DFT results

Compound & Space group & System & Functional & Remark & ²⁷Al principal hyperfine constant Aii (smallest in magnitude) [MHz] & Intermediate-magnitude principal value of the ²⁷Al hyperfine tensor [MHz] & Largest-magnitude principal component of A(²⁷Al) [MHz] \\
\hline
α-Al2O3 & R-3c & C on O's site, charge +3, spin 1/2, about C1 symmetry, nucleus: Al with 5 O at 1.76 to 2.07 Å and 1 C at 2.16 Å, 2.16 Å from the atom with the most spin & HSE06 & the isotropic part lacks core polarization & 27.2 & 27.8 & 43.5 \\